Computed values

Crystal, Space group, Case, Functional, Remark, Result
ordered TiSi0.5Ge1.5, No. 5, -, LDA, -, electronic DOS in a window of about ±0.2 eV centered on the Fermi energy 0.363 states/eV per atom
(11-20)-oriented Ga1 In1 N3 Sc1 surface, No. 156, 9.5 Å film, GGA-PBE, -, EA 4.4 eV
In1 Mn1 O3, No. 194, "neutral vacant O site (4-fold site), 30-atom cell, from the pure elements", vdW-DF, not the ground state; doubtful: it includes the strain energy of another functional's geometry, E_f 4.1 eV
Cr1 O6 Sr2 V1, No. 225, "neutral vacant Sr site, 40-atom cell", GGA-PBE, -, mean radial displacement of the defect's first coordination shell (positive outward) 0.029 angstrom; largest displacement magnitude among host-lattice atoms 0.192 angstrom